Simulation summary

When MnF2 → MnF + F (gas phase) is calculated with r2SCAN-D4//ωB97X-D3(BJ) (remark: not checked against measurements), the BDE(0 K) is 5.54 eV.

When the gas-phase negative-ion formation process SnO + e⁻ → O⁻ + Sn is calculated with PBE0-D3(BJ)//ωB97X-D3(BJ) (remark: not checked against measurements; an atom's spin-orbit lowering may be too small), the thermochemical threshold E_th(0 K) is 3.77 eV.

When the gas-phase dissociative electron attachment e⁻ + TaHCl → TaH + Cl⁻ is calculated with ωB97M-V//ωB97X-D3(BJ) (remark: not checked against measurements; includes a large, rough spin-orbit shift; a ground state's spin is unsure), the thermochemical threshold E_th(0 K) is 1.13 eV.

When the reaction Mo((CH3)3CN)2(N(CH3)2)2* → Mo((CH3)3CN)2(N(CH3)2)* + N(CH3)2* on Mo(321) is calculated with harmonic transition-state theory on rev-vdW-DF2 (remark: this method missed its lab check on barriers), the log10(k_f/s⁻¹) at 200 °C is 10.1, the log10(k_f/s⁻¹) at 300 °C is 10.4, the log10(k_f/s⁻¹) at 400 °C is 10.5, the log₁₀(k_−1/s⁻¹), reverse step, per site with θ = 1 for each reacting adsorbate, T = 300 °C is -12.9 and the log10 of the reaction probability per incident gas molecule at 300 °C is 0.0.

We ran binary-encounter-Bethe (BEB) theory on Hartree-Fock orbitals with an ωB97M-V threshold on gaseous HfCp(NH2)3 (name: triamido(cyclopentadienyl)hafnium) (remark: not checked against measurements; Hartree-Fock's electronic state may differ from DFT's) and found that its total cross section for ionization by electron impact at 70 eV is 22.6 Å², its total cross section for ionization by electron impact at 100 eV is 22.1 Å², its total cross section for ionization by electron impact at 200 eV is 17.6 Å², its total cross section for ionization by electron impact at 500 eV is 10.4 Å² and its total cross section for ionization by electron impact at 1000 eV is 6.33 Å².

When the gas-phase reaction Te(OEt)2 + NH3 → Te(NH2)(OEt) + EtOH is calculated with ωB97M-V//PBE0-D3(BJ) (remark: not checked against measurements), the reaction enthalpy change, ΔH_rxn (298 K) is 8.9 kJ/mol, the Gibbs free energy change of the reaction at 298 K and 1 bar is -2 kJ/mol, the Gibbs free energy change of the reaction at 500 K and 1 bar is -10 kJ/mol and the Gibbs free energy change of the reaction at 700 K and 1 bar is -19 kJ/mol.

We ran ωB97M-V/SMD//B3LYP-D4 on the second transition state in the aqueous cleavage of the B-O bond of BF2-OSi(OH)3 (a cluster model of borosilicate glass) by F⁻ (3 further explicit waters, etchant at 1 mol/L, associative path; at this point: H transfer) and found that its B–O(leaving group) Wiberg bond index is 0.73, its partial charge on the central B from IAO population analysis is 0.98 e and its leaving O atom charge (IAO) is -0.94 e.

We ran r2SCAN on r2SCAN+rVV10 geometries on intact adsorbed MgCp2 on bare CoSi2(111), ending in a Si-Co-Si trilayer (coverage 0.91 per nm²) (remark: partly dissociated, with a bond stretched by over 18%) and found that its Φ (with adsorbate) is 3.77 eV.

We ran DD-RSH-CAM on B on W's site in 2H-WSe2 (P63/mmc) and found that its shortest B–Se bond length, q = 0 is 2.03 Å, its off-center distance of the B dopant, charge state 0 is 0.90 Å, its shortest B–Se bond length, q = -1 is 2.04 Å, its off-center distance of the B dopant, charge state -1 is 0.87 Å, its shortest B–Se bond length, q = -2 is 2.02 Å and its off-center distance of the B dopant, charge state -2 is 0.84 Å.

We ran harmonic transition-state theory on optB88-vdW//rev-vdW-DF2 on copper–ligand bond scission Cu(CH3CH(CH2)NC(CH3)NCH(CH3)CH3)* → Cu* + CH3CH(CH2)NC(CH3)NCH(CH3)CH3* on Al-terminated θ-CuAl2(001) (remark: the same calculation in rev-vdW-DF2 missed its lab check on barriers; the surface itself rearranges; the saddle has no imaginary mode on a rigid slab) and found that its log₁₀(k_−1/s⁻¹), reverse step, per site with θ = 1 for each reacting adsorbate, T = 300 °C is 6.0.

When an ordered monolayer of the amine C18H39N (R-NH2 → RNH2*, R = octadecyl) on alpha-phase Al2O3 with a clean exposed (0001) plane (coverage 2.56 molecules nm⁻², 1 per surface cell) is calculated with r2SCAN+rVV10 on rev-vdW-DF2 geometries (remark: this kind of calculation missed its lab check; such changes were mostly too negative), the change in work function after coating, taken as the vacuum-level step with band bending neglected is -1.70 eV.

When gaseous SOF4 (name: thionyl tetrafluoride) is calculated with ωB97X-D3(BJ), the Hirshfeld partial charge on sulfur is 0.61 e, the Hirshfeld partial charge on oxygen is -0.26 e, the lowest F Hirshfeld atomic charge is -0.13 e and the highest q_Hirshfeld among the F atoms is -0.05 e.

We ran r2SCAN+rVV10 on one Co atom on free-standing monolayer 1H-WS2 with one S vacancy in the upper face (where it lands from above) and found that its Bader charge of Co is 0.15 e, its Hirshfeld moment on Co is 1.60 Bohr magnetons, its total spin moment of the cell is 1 Bohr magnetons and its r_min(Co–W) is 2.49 Å.

We ran ωB97M-V//PBE0-D3(BJ) on gaseous Mn(thd)2 (thd: 2,2,6,6-tetramethyl-3,5-heptanedionato) and found that its ground-state spin multiplicity is 6.

We ran PBEsol on Ge migration by the interstitial mechanism in Si2N2O (Cmc21) (path: the lowest for long-range travel along one line, charge +2) (remark: not checked against measurements) and found that its lowest principal component of the activation elastic dipole tensor, transition state minus the orientation average of the ground state (positive if the crystal expands) is -1.1 eV, its intermediate principal value of the saddle-point elastic dipole tensor relative to the orientation-averaged ground state (positive = expansive) is -1.0 eV and its largest eigenvalue of ΔP_ij = P_ij(saddle) − ⟨P_ij(ground state)⟩ averaged over orientations (positive for lattice expansion) is 9.0 eV.

When an inhibitor layer of (dimethylamino)trimethylsilane (bound by SiMe3(NMe2) + H* → SiC3H9* + C2H7N) on amorphous WO3 with an OH density of 4.1 nm⁻², as a model of native W oxide (A = 1.46 nm², θ = 0.7 molecules nm⁻²) is calculated with r2SCAN+rVV10 (remark: one patch of a glass that a learned potential made; sensitive to the site), the fractional surface coverage by the molecules' van der Waals spheres is 0.22, the D_max of the openings in the layer is 8.3 Å and the ⟨z_top⟩ of the adsorbed molecules relative to the surface is 3.4 Å.

We ran PBE0-D3(BJ) on the gas-phase reaction Hf(tBu)(OMe)3 → HfH(OMe)3 + Me2C=CH2 (remark: not checked against measurements) and found that its H_TS − H_reactants at 298 K, single step is 147.3 kJ/mol and its ΔS‡ (298 K, 1 bar), one step is -2 J/(mol K).

When the reaction of adsorbed Ru(OH) with adsorbed H to give adsorbed Ru and adsorbed H2O on the (10-11) surface of ruthenium is calculated with r2SCAN+rVV10//rev-vdW-DF2 (remark: this method puts whole depositions too far uphill), the reaction energy at infinite separation of the adsorbed species is 1.09 eV.

We ran RPBE//r2SCAN+rVV10 on the reaction O-GaMe2* + O3 → O-GaMe(OOOMe)* (oxidant's insertion; following O-H* + GaMe3 → O-GaMe2* + CH4; the grafted Ga is bonded to one O and one OH of the surface) on hydroxylated β-Ga2O3(010) surface (5.8 terminal OH nm⁻², 5.8 bridging OH nm⁻²) (1.37 nm² surface cell) (remark: not checked against measurements) and found that its reaction energy from separated reactants to product is -2.40 eV.

We ran PBE0-D3(BJ)//ωB97X-D3(BJ) on the electron-impact fragmentation of IrF3(OH) gas into the positive ion IrF3⁺ and the negative ion OH⁻ (remark: not checked against measurements; includes a large, rough spin-orbit shift; a ground state's spin is unsure) and found that its thermochemical threshold E_th(0 K) is 12.43 eV.

When polar orthorhombic (Pca21) ZrO2 with Y on 6.25% of the cation sites and compensating vacancies on 1.56% of the O sites ((111) film at -2% biaxial strain, one quasi-random Zr30Y2O63 cell, uniform polarization reversal through the tetragonal structure) is calculated with HSE06 on r2SCAN+rVV10 geometries, the calculated electronic band gap (at the transition state) is 5.14 eV.

When H in an interstitial position adjacent to H in an interstitial position in hafnon (HfSiO4) (defect charge of 0) is calculated with r2SCAN (remark: such values missed their lab check, which had only other elements; the frozen core may make Hf's shifts 10 to 20% too large), the initial-state Hf 4f core-level shift ΔE_B with respect to the perfect crystal for the atom at 2.2 Å from the defect centre is 0.21 eV and the Hf 4f binding-energy shift from the defect-free crystal in the initial-state approximation (average of 2 atoms 2.8 Å from the defect center) is 0.11 eV.

We ran r2SCAN on HSE06 geometries on B in an interstitial position in 4H-SiC (4H polytype, charge +2, spin 1/2, about C3v symmetry, nucleus: Si with 4 C at 1.87 to 2.02 Å, 3.67 Å from the atom with the most spin, mean of 3 alike) (remark: the isotropic part lacks core polarization) and found that its ²⁹Si isotropic hyperfine coupling constant is -26.9 MHz and its silicon-29 dipolar hyperfine coupling constant (A∥ − A_iso)/2 is -2.62 MHz.

We ran HSE06 ΔSCF on an Al atom (bonded to 4 O at 1.79 to 2.08 Å and 1 H at 1.79 Å; bonded to the added H; 0.3 Å into the amorphous InGaZn4O7 from the interface) at an O vacancy with added 2 H (charge +2; 1.2 Å into the amorphous Al2O3 from the interface) in a stack of amorphous Al2O3 film on amorphous InGaZn4O7 (remark: atoms' shifts narrowly missed their lab check; one small model of the interface; includes a wider rearrangement of the stack; the frozen core made Al's shifts 12% off in test molecules) and found that its ΔBE (Al 2p, same atom, with defect minus without) is 0.74 eV.